DFT results

formula  case  functional  remark  weakening of adsorption relative to the clean surface (positive if weaker) [eV]
Mo(N(CH3)2)4 adsorbed on Mo(110) precovered with 14.3 Si per nm²  cell cross-section 1.75 nm^2  rev-vdW-DF2  this method missed its lab check on clean surfaces; includes a transfer of charge that depends on the cell, and is probably overstated; an adsorbed state may be short-lived; it binds differently on the clean surface  2.64
atomic H adsorbed on Ru(0001) precovered with 1.9 dmpd per nm²  1.59 nm² cell, dmpd: 2,4-dimethylpentadienyl  optB88-vdW//rev-vdW-DF2  the same calculation in rev-vdW-DF2 missed its lab check on clean surfaces; the clean surface's cell may differ in width  0.13